Simulation summary

formula  symmetry  case  functional  remark  result
Sc3GeSe2  Immm, No. 71  uniaxial [100] strain of -3%  r2SCAN meta-GGA  -  longest distance from Se to its first shell of neighbours 2.781 Å; mean transverse strain 0.759 %
NaSr2LaSe4  P2/m, No. 10  (001) plane strained biaxially by -1%  r2SCAN meta-GGA  -  longest distance from Se to its first shell of neighbours 3.140 Å; strain normal to the (001) plane 0.787 %
Cu2HgZrSe2Te2  Fmm2, No. 42  -  r2SCAN meta-GGA  -  longest distance from Se to its first shell of neighbours 2.747 Å
P2Se  P21/m, No. 11  (001) plane strained biaxially by -0.75%  r2SCAN+D3(BJ)  -  longest distance from Se to its first shell of neighbours 2.308 Å; strain normal to the (001) plane 0.349 %
Be3ZnSeTe3  Pm, No. 6  (100) plane strained biaxially by -2%  HSE06 hybrid DFT  -  longest distance from Se to its first shell of neighbours 2.427 Å; strain normal to the (100) plane 0.971 %
InSe  C2/m, No. 12  uniaxial [001] strain of -3%  HSE06+D3  -  longest distance from Se to its first shell of neighbours 2.670 Å; mean transverse strain 0.446 %
TeSe3O8  Ama2, No. 40  uniaxial [010] strain of -3%  r2SCAN+D3(BJ)  -  longest distance from Se to its first shell of neighbours 1.811 Å; mean transverse strain 0.799 %
Ba2PbSnSe3S  Pm, No. 6  uniaxial [001] strain of +1%  DFT (PBEsol)  -  longest distance from Se to its first shell of neighbours 3.264 Å; mean transverse strain -0.338 %
Sn3GeSe4  Cm  at 1.5 GPa  DFT (PBEsol)  -  longest distance from Se to its first shell of neighbours 3.020 Å; change in volume -6.995 %
Se2S  C2, No. 5  (010) plane strained biaxially by +0.5%  HSE06+D3  -  longest distance from Se to its first shell of neighbours 2.349 Å
SrCaYAgSe4  P2/m, No. 10  (001) plane strained biaxially by -1.6%  r2SCAN meta-GGA  -  longest distance from Se to its first shell of neighbours 3.070 Å; strain normal to the (001) plane 1.439 %
TiSn2Se6  C2/m, No. 12  uniaxial [010] strain of -2.4%  r2SCAN+D3(BJ)  -  longest distance from Se to its first shell of neighbours 2.749 Å; mean transverse strain 0.709 %
ordered HfSe1.5Te0.5  Cm, No. 8  P = 8 GPa  r2SCAN+D3(BJ)  -  longest distance from Se to its first shell of neighbours 2.634 Å; change in volume -15.10 %
Pb3Sn3Se2Te4  C2/m  -3% biaxial strain in the (010) plane  r2SCAN meta-GGA  -  longest distance from Se to its first shell of neighbours 3.159 Å; strain normal to the (010) plane 1.974 %
Cu2ZnSnSeTe3  Cm, No. 8  (001) plane strained biaxially by +1%  r2SCAN meta-GGA  -  longest distance from Se to its first shell of neighbours 2.633 Å; strain normal to the (001) plane -1.175 %
MgZn3S3Se  Amm2  -3% biaxial strain in the (001) plane  r2SCAN meta-GGA  -  longest distance from Se to its first shell of neighbours 2.440 Å; strain normal to the (001) plane 3.607 %
ZnTlAlSe3Te  P1, No. 1  (001) plane strained biaxially by -0.5%  HSE06 hybrid DFT  -  longest distance from Se to its first shell of neighbours 2.690 Å; strain normal to the (001) plane 0.474 %
CuAg3Si2Se6  P1  at 1.5 GPa  HSE06 hybrid DFT  -  longest distance from Se to its first shell of neighbours 2.695 Å; change in volume -2.739 %
SnGeSSe  Pmmn, No. 59  P = 1.5 GPa  DFT (PBEsol)  -  longest distance from Se to its first shell of neighbours 2.886 Å; change in volume -2.277 %
Cu2GeSSe2  Cmc21, No. 36  -  r2SCAN meta-GGA  -  longest distance from Se to its first shell of neighbours 2.432 Å
ordered ZnTe0.5Se0.5  Cm, No. 8  +2.4% biaxial strain parallel to (001), zero out-of-plane strain  DFT (PBEsol)  doubtful  longest distance from Se to its first shell of neighbours 2.695 Å
alpha-As2Se3  -  (010) plane strained biaxially by +1.5%  r2SCAN+D3(BJ)  -  longest distance from Se to its first shell of neighbours 2.453 Å; strain normal to the (010) plane -0.681 %
CaSn2Se3  Immm  -  r2SCAN meta-GGA  -  longest distance from Se to its first shell of neighbours 3.052 Å
KSeO2F  P21/m  +1.6% uniaxial strain along [100]  HSE06 hybrid DFT  -  longest distance from Se to its first shell of neighbours 1.633 Å; mean transverse strain -0.406 %